Simulation summary

With r2SCAN + Boltzmann transport with a constant mean free path, we obtain for Ti2Ni-type Mg2Pd (r2SCAN structure) (remark: this method missed its lab check; the bands' parts of the mean Hall coefficient nearly cancel, so unequal scattering could change even its sign) a normal Hall coefficient at 295 K (low field, negative for n-type conduction) of -0.627 ×10⁻¹⁰ m³/C.
With r²SCAN, we obtain for cubic CoAl (space group Pm-3m, no. 221) (in uniaxial strain normal to (100), lateral lattice held) (remark: run without spin, though a magnetic state lies lower at the highest stress; past the first instability in r2SCAN) a true axial stress σt under 48% tensile strain of 40.9 GPa, a true axial stress σt under 51% tensile strain of 41.3 GPa, a true axial stress σt under 54% tensile strain of 41.6 GPa, a true axial stress σt under 57% tensile strain of 41.7 GPa, a true axial stress σt under 60% tensile strain of 41.7 GPa and a true axial stress σt under 63% tensile strain of 41.4 GPa.
With r2SCAN+rVV10, we obtain for a wurtzite AlN (0001) slab model (space group P63mc, 6 cation layers, no substrate) (2×2 cell, with 4 × (Cl⁻ added on the positive face and H⁺ added on the negative face) per 33 Å² cell) (remark: not checked against measurements; unsure, as the film's gap is nearly or fully closed in r2SCAN+rVV10; includes the effect of the field from its faces' net charge; the bare film is only metastable) a HCl uptake energy of the bare film, normalised to the number of charge pairs placed on its faces (negative if favourable) of -3.586 eV.
With HSE06 on r2SCAN geometries, we obtain for an O atom (bonded to 2 Ga and 1 Zn at 1.81 to 1.92 Å) in amorphous Ga-Zn mixed oxide with a molar Ga-to-Zn ratio of 2:1 (defect-free, quenched sample 5) (remark: such values missed their lab check; a learned potential made the glass) an electric quadrupole coupling constant C_Q of the O-17 nucleus of 5.52 MHz.